[transition-state theory on ωB97M-V//r²SCAN+rVV10] a-Si₃N₄ surface bearing 4.3 NH₂ groups and 4.3 NH groups per nm², reaction N-H* + AlCl3 → N-AlCl2* + HCl, supercell area 1.16 nm², p_gas = 10 Pa (remark: not checked against measurements; its edge-sharing tetrahedra may be unusually reactive; one patch of a glass that a learned potential made; the adsorbed by-product has given its proton to another atom; the slab has a lower form): Arrhenius activation energy of desorption of the gaseous product (250 °C) = 0.68 eV, log10 of the rate constant of desorption of the gaseous product in s⁻¹ (250 °C) = 9.9
[transition-state theory on rev-vdW-DF2//r²SCAN+rVV10] OH-terminated amorphous Al₂O₃ (7.2 OH nm⁻²), reaction O-H* + MoOCl4 → O-MoOCl3* + HCl at a full inhibitor layer of acetylacetone (enol) (bound by Hacac + OH* → C5H7O2* + H2O; 3.6 per nm²), less one molecule per cell,, supercell area 1.11 nm², p_gas = 10 Pa (remark: not checked against measurements; one patch of a glass that a learned potential made; the slab has a lower form; with estimated vibrations): Arrhenius activation energy of desorption of the gaseous product (400 °C) = 0.15 eV, log10 of the rate constant of desorption of the gaseous product in s⁻¹ (400 °C) = 13.1
[transition-state theory on ωB97M-V//r²SCAN+rVV10] amorphous TiO2 with 4.1 OH per nm², carrying the product of O-H* + Ru(tmm)(CO)3 → O-Ru(CO)3(tmm·H)*, reaction Ru(CO)3(tmm·H)* + H2 → RuH(CO)3(tmm·H)* + H* (with that H on an atom that held the fragment, and then RuC7H8O3 leaves to the gas), 1.46 nm² cell, gas at 10 Pa (remark: not checked against measurements; one patch of a glass that a learned potential made): Arrhenius activation energy of desorption of the gaseous product (250 °C) = 0.84 eV, log10 of the rate constant of desorption of the gaseous product in s⁻¹ (250 °C) = 10.4
[transition-state theory on optB88-vdW//r²SCAN+rVV10] SiOCH model surface of methylated a-SiO₂ (2.8 Si-CH₃/nm², 1.4 OH/nm²), reaction O-H* + SiPh(OMe)3 → O-SiPh(OMe)2* + MeOH (SiPh(OMe)3 = trimethoxy(phenyl)silane), supercell area 1.45 nm², p_gas = 10 Pa (remark: not checked against measurements; one patch of a glass that a learned potential made; the slab may have a lower form): Arrhenius activation energy of desorption of the gaseous product (250 °C) = 0.44 eV, log10 of the rate constant of desorption of the gaseous product in s⁻¹ (250 °C) = 11.2
[transition-state theory on HSE06-D3(BJ)//r²SCAN+rVV10] OH-terminated amorphous HfO₂ (6.7 OH nm⁻²), reaction O-H* + GeH4 → O-GeH3* + H2, supercell area 1.19 nm², p_gas = 10 Pa (remark: not checked against measurements; one patch of a glass that a learned potential made): Arrhenius activation energy of desorption of the gaseous product (250 °C) = 0.02 eV, log10 of the rate constant of desorption of the gaseous product in s⁻¹ (250 °C) = 12.6
[transition-state theory on HSE06-D3(BJ)//r²SCAN+rVV10] OH-terminated amorphous Ta₂O₅ (4.7 OH nm⁻²), reaction O-H* + Ru(EtCp)2 → O-Ru(EtCp)* + EtCpH (Ru(EtCp)2 = bis(ethylcyclopentadienyl)ruthenium) at a full inhibitor layer of aniline (bound by aniline + OH* → C6H6N* + H2O; 3.9 per nm²), less one molecule per cell,, supercell area 1.27 nm², p_gas = 10 Pa (remark: not checked against measurements; one patch of a glass that a learned potential made; the slab has a lower form; with estimated vibrations): Arrhenius activation energy of desorption of the gaseous product (250 °C) = 1.55 eV, log10 of the rate constant of desorption of the gaseous product in s⁻¹ (250 °C) = 4.7